Computed values

Q: What does PBEsol on HSE06 geometries give for the N_{O}-Sc_{Hf} associate in ordered Hf0.5Zr0.5O2 (No. 7) (polar orthorhombic phase, Hf and Zr in alternate (001) planes, charge +1, spin 1/2, on the O site with 2 Hf and 1 Zr at a mean 2.11 Å, about C1 symmetry, nucleus: Hf with 7 O at 2.08 to 2.29 Å, 3.1 Å from the atom with the most spin)?
A: The spin density integrated over the atom's Voronoi cell is 0.011 electrons.

Task: estimate the DD-PBE0 on HSE06 geometries result for the P_{N}-Be_{i} associate in wurtzite gallium mononitride (charge +1, spin 1/2, about Cs symmetry, nucleus: P with 1 Be at 2.09 Å and 4 Ga at 2.24 to 2.26 Å, part of the defect, 2.09 Å from the atom with the most spin) (remark: this charge is never the stable one).
Answer: spin density integrated over the atom's Voronoi cell 0.038 electrons